## (001)-oriented polar orthorhombic ZrO$_{2}$ (space group Pca2_1) between short-circuited (0001)-oriented hafnium electrodes, hcp hafnium constrained to the film's in-plane cell, film 8 cationic layers thick, one domain, sharp interfaces, polarization defined against the cubic fluorite parent
r2SCAN+rVV10 results
remark: this method missed its lab check; includes any change in the interface's bonding
switching-induced shift of the electron injection barrier (P away from minus toward the electrode): 0.15 eV
effective screening length of the electrodes: 0.012 Å